Computed values

Q: What does DFT-PBEsol give for SnGeSi18 [Cm]?
A: The alloy formation enthalpy from the Cm parent compounds GeSi9 and SnSi9 is 0.957 meV per atom.